According to DFT-PBEsol, the band of the torsion of OH bonded to Ga (mixed with the bend of OH bonded to two Zn; 2 modes per cell) on InGaZnO4 (amorphous, surface OH: 6.9 nm⁻²) (cell covering 1.2 square nanometres) (remark: not checked against measurements; one small patch, and a learned potential made the glass) has an IR intensity per cell with the field normal to the surface of 6.0 km/mol.
At the PBEsol (partly with r2SCAN force constants) + T-matrix level, the point defect B(As) in cubic AlAs (in the q = -2 charge state) (remark: not checked against measurements; the defect's scattering is probably a little low; a weak resonance can come from the cell's size) shows a resonance frequency for phonon scattering of 4.1 THz.